Calculated properties

At the transition-state theory on r²SCAN+rVV10 level, one Xe atom in SiO2 (amorphous, low density) (remark: not checked against measurements; the glass is a bond-switching model; may hold only below about 10^4 Pa; uncertain by an order of magnitude or more; a real film may be far more permeable; in some cells the top is approximate, as no saddle converged) shows a decadic logarithm of the gas permeability coefficient in mol/(m s Pa), low-concentration limit, 25 °C, median of 5 model cells of -21.3.